DFT results

Si(001)-2×1 surface without adsorbates, band of the Ge-H stretch of GeH bonded to three Si (one mode per cell) at the reacting site after the step H2O(g) → OH* + H* (at neighbouring atoms of two dimers in one row (bare Ge and bare Ge)), cell area 2.4 nm² by rev-vdW-DF2 (remark: not checked against measurements; the product may have lower forms) -> surface-normal component of the infrared intensity per cell 17 km/mol